First-principles data

Calculations on a neutral Mn-on-vanadium antisite defect (Mn_V) in YMnVSi2 (I-4m2) (25 atoms/cell) with GGA-PBEsol (remark: doubtful) yield a density of states within about 0.4 eV of the Fermi level of 0.624 states/eV per atom, a spin polarisation near the Fermi level of 2.00 %, a net spin moment of the cell of 7.483 μB and a largest spin moment on one atom of 2.083 μB.